At the DFT-r2SCAN level, mu-Mo$_{6}$Co$_{7}$ shows a reflectance (λ = 450 nm) of 58 %, a reflectance (λ = 550 nm) of 59 %, a reflectance (λ = 633 nm) of 64 % and a reflectance (λ = 650 nm) of 65 %.
According to DFT-r2SCAN, CaZn2Ga2 in I4/mmm has a reflectance (λ = 450 nm) of 54 %, a reflectance (λ = 550 nm) of 50 %, a reflectance (λ = 633 nm) of 45 % and a reflectance (λ = 650 nm) of 45 %.
According to DFT-r2SCAN, Mg$_{2}$PtZn in I$\bar{4}$m2 has a reflectance (λ = 450 nm) of 56 %, a reflectance (λ = 550 nm) of 63 %, a reflectance (λ = 633 nm) of 65 % and a reflectance (λ = 650 nm) of 65 %.
At the DFT-r2SCAN level, Mg$_{8}$ZnAl$_{2}$ in Immm shows a reflectance (λ = 450 nm) of 84 %, a reflectance (λ = 550 nm) of 83 %, a reflectance (λ = 633 nm) of 81 % and a reflectance (λ = 650 nm) of 81 %.
At the r²SCAN+rVV10 level, PdTeSe in P3m1 shows a reflectance (λ = 450 nm) of 73 %, a reflectance (λ = 550 nm) of 76 %, a reflectance (λ = 633 nm) of 75 % and a reflectance (λ = 650 nm) of 75 %.
According to DFT-r2SCAN, La$_{2}$Ni$_{4}$Ge$_{3}$Sb in P4mm has a reflectance (λ = 450 nm) of 38 %, a reflectance (λ = 550 nm) of 42 %, a reflectance (λ = 633 nm) of 47 % and a reflectance (λ = 650 nm) of 47 %.
At the DFT-r2SCAN level, NdIrGe in Pnma shows a reflectance (λ = 450 nm) of 47 %, a reflectance (λ = 550 nm) of 43 %, a reflectance (λ = 633 nm) of 49 % and a reflectance (λ = 650 nm) of 50 %.
At the DFT-r2SCAN level, Pd$_{6}$GaAl$_{5}$ in Immm shows a reflectance (λ = 450 nm) of 29 %, a reflectance (λ = 550 nm) of 35 %, a reflectance (λ = 633 nm) of 87 % and a reflectance (λ = 650 nm) of 90 %.